DFT results

## 2H-AlN, point defect $\mathrm{W_{Al}}$, charge 0, spin 3/2, about Cs symmetry, nucleus: N with 3 Al at 1.87 to 1.89 Å and 1 W at 2.00 Å, 2.0 Å from the atom with the most spin, mean of 2 alike
HSE results
remark: the ground state is unsure
¹⁴N Fermi contact hyperfine constant: -0.41 MHz
¹⁴N anisotropic hyperfine constant b (A∥ = a + 2b): 1.28 MHz
quadrupolar coupling constant C$_{Q}$ for nitrogen-14: -0.57 MHz
nuclear quadrupole coupling asymmetry η: 0.27
local spin population from Voronoi analysis: 0.122 electrons
local p-channel spin population (PAW-sphere projection): 0.033 electrons

## wurtzite GaN, $\mathrm{Mn_{Ga}}$–$\mathrm{V_{N}}$, charge +3, spin 2, about Cs symmetry, nucleus: N with 1 Mn at 1.88 Å and 3 Ga at 1.93 to 1.99 Å, 1.88 Å from the atom with the most spin, mean of 2 alike
HSE results
¹⁴N Fermi contact hyperfine constant: 0.17 MHz
¹⁴N anisotropic hyperfine constant b (A∥ = a + 2b): -1.28 MHz
quadrupolar coupling constant C$_{Q}$ for nitrogen-14: -1.17 MHz
nuclear quadrupole coupling asymmetry η: 0.64
local spin population from Voronoi analysis: 0.013 electrons
l = 0 projected spin population in the atom's PAW sphere: -0.001 electrons

## cubic BN [#216], point defect $\mathrm{N_{B}}$, charge -1, spin 1/2, about Cs symmetry, nucleus: N with 4 B at 1.54 to 1.57 Å, 2.38 Å from the atom with the most spin, mean of 2 alike
DD-PBE0 on HSE06 geometries results
¹⁴N Fermi contact hyperfine constant: 8.28 MHz
¹⁴N anisotropic hyperfine constant b (A∥ = a + 2b): 1.11 MHz
quadrupolar coupling constant C$_{Q}$ for nitrogen-14: -0.39 MHz
local spin population from Voronoi analysis: 0.019 electrons